Simulation summary

ClCs₃F₂ (P3̄m1), (101̄0) facet, t_film = 15.2 Å by HSE06 → calculated minimum direct band gap 5.370 eV
P₂Pd₈Sb (C2/m), (100) facet, t_film = 10.6 Å by LDA (remark: doubtful) → D(E) averaged from about 0.2 eV below to about 0.2 eV above EF 0.401 states/eV per atom
Zn₂CdInGa₂ intermetallic (P4mm) by LDA → D(E) averaged from about 0.4 eV below to about 0.4 eV above EF 0.380 states/eV per atom
Ca4Mg (P-421c), (001) surface, 7.7 Å film by LDA (remark: doubtful: the k-mesh, or the interpolation on it, may be too coarse) → E_vac − EF 2.87 eV
Fe2IrCo2NiGa2 (P-4m2), neutral Ni-on-Ga antisite, 32-atom cell, from the pure elements by BEEF-vdW (remark: doubtful: it includes the strain energy of another functional's geometry) → E_f 0.72 eV
CdHgMg₃SeTe₄ (Cm) by HSE06 → Debye temperature from elastic constants 178.5 K
iron silicide Fe₈Si (I4/mmm), (110) facet, t_film = 10.3 Å by rMS-RPBEl → calculated energy band gap 0.00 eV
SrAuZn₃ intermetallic (I4mm) by HSE06 (remark: doubtful: it includes the strain energy of another functional's geometry) → enthalpy of formation -0.35 eV per atom
AsGa₈P₇ (P3m1), zinc-for-gallium substitution (ZnGa) (site 6 of 8), 1-in-24 replacement by HSE06 → calculated largest gap near EF 1.710 eV, calculated electronic gap between occupied and empty levels 0.000 eV
Mo2PtC (P-3m1), S substituting for C, 1 in 9 by PBEsol → D(E) averaged from about 0.4 eV below to about 0.4 eV above EF 0.741 states/eV per atom
Sc3RhGa2 (P4/mmm), (110) surface, 9.3 Å film by optB88-vdW → D(E) averaged from about 0.2 eV below to about 0.2 eV above EF 0.760 states/eV per atom
AgCu₂PS₄ (Pmn2₁), tin-for-sulfur substitution (SnS) (site 1 of 3), 1-in-16 replacement by r²SCAN0 (remark: doubtful) → calculated largest gap near EF 1.303 eV